formula & space group & functional & remark & net spin moment [μB/atom] \\
\hline
FeMn₂CdTe₄ & I-42m, tetragonal & r2SCAN+rVV10 & the magnetic order is undecided & 0.00 \\
Al₅Ga₂RbO₂N₆ & I-4m2, tetragonal & r2SCAN+rVV10 & - & 0.00 \\
A15 IrMo₃ & - & r2SCAN & - & 0.00 \\
CoNbSi₂ & Pbam, orthorhombic & r2SCAN & the magnetic order is undecided & 0.06 \\
chalcopyrite ZnSiP2 & I-42d & HSE06 & - & 0.00 \\
barium metaniobate (BaNb₂O₆) & P-1, triclinic & r2SCAN & - & 0.00 \\
Si₅B₁₁C₅P₁₁ & Pmm2, orthorhombic & r2SCAN+rVV10 & - & 0.00 \\
OsSc₂CsS₂ & P-3m1, trigonal & r2SCAN & - & 0.00 \\
Bi₂Sr₃Se₆ & R-3m, rhombohedral & r2SCAN+rVV10 & - & 0.00 \\
Cs2MgS3 & P-1 & PBEsol & - & 0.00 \\
Si₃B₄O₁₂ & I-43d, cubic & r2SCAN & - & 0.00 \\
Sc₂YBa₃Li₃O₉ & C222₁, orthorhombic & r2SCAN+rVV10 & - & 0.00 \\